Simulation summary

ThRaP2 in R-3m, #166 was studied in HSE06, where its theoretical minimum vertical gap between the valence and conduction bands equals 1.00 eV, its theoretical band-gap energy (incl. SOC) equals 0.75 eV and its theoretical minimum direct band gap with spin-orbit coupling equals 0.79 eV.